Computed values

DFT-PBEsol gives the L21 TiRu2Al (110) surface (d_slab = 8.5 Å) an electronic density of states near the Fermi level (within about 0.2 eV) of 0.713 states/eV per atom.
DFT-r2SCAN predicts that the L12 Fe3Ge (111) surface (d_slab = 10.5 Å) (remark: doubtful: it includes the strain energy of another functional's geometry) has a surface formation energy of 1.8 J/m^2.
MACE-MPA-0 (machine-learned potential) gives a neutral oxygen vacancy (next to 3 Ga) in In2GaAlO6 (space group No. 187) (30 atoms per supercell, pure elements as reference) an E_f of 4.6 eV.
SCAN gives nitrogen replacing oxygen (site 2 of 5) in HfWO5 (space group No. 6) (20% N doping) (remark: doubtful) an electronic density of states near the Fermi level (within about 0.4 eV) of 0.554 states/eV per atom.
PET-OMAD-S (machine-learned potential) gives a neutral Ge vacancy (site 6 of 7) in Ge7Si3 (space group Cm) (30-atom cell, Si-rich) an E_f of 2.4 eV.
PBE+D3 predicts that K4I3Cl (space group No. 229) has an orientationally averaged effective hole mass (harmonic average) of 0.755 m_0.
PET-OMat-S (machine-learned potential) predicts that NbMnB2 (space group No. 38) has a lowest zone-center optical phonon frequency (negative if imaginary) of 228.2 cm⁻¹.
DFT-PBEsol gives O substituting for N (site 1 of 2) in beta-Ge3N4 (space group P63/m) (12.5% O) a computed electronic gap between occupied and empty levels of 0.000 eV.
DFT (LDA) gives bismuth replacing selenium in W2S3Se (space group No. 25) (1 in every 4 substituted) (remark: doubtful: the moment doesn't fit the electron count, so bands are partly filled on this k-mesh) a net μ_spin per cell of 0.558 μ_B and a largest local spin magnetic moment μ_spin of 0.064 μ_B.
DFT-r2SCAN gives VSnSe4 (space group No. 10) an electronic density of states near the Fermi level (within about 0.2 eV) of 0.547 states/eV per atom, a spin polarization near E_F of 56.64 % and a largest local spin magnetic moment μ_spin of 1.403 μ_B.
DFT-PBE predicts that Ti2N2O (space group Cmc21) has a lattice parameter a of 10.09 Å, a b lattice parameter of 6.052 Å, a lattice parameter c of 5.466 Å, a ρ of 2.780 g/cm^3, a nearest-neighbor distance averaged over all atoms of 1.859 Å and a min. internuclear distance of 1.825 Å.
HSE06@PBE predicts that a neutral S interstitial in Mo2SSe3 (space group P3m1) (24-atom cell) has a computed widest gap in the density of states around E_F of 0.889 eV and a computed electronic gap between occupied and empty levels of 0.889 eV.